LuNaO2 [R-3m]; DFT (r2SCAN); Bader volume averaged over Na sites 8.3 Å3; Bader volume averaged over Lu sites 11.8 Å3; Bader volume averaged over O sites 16.1 Å3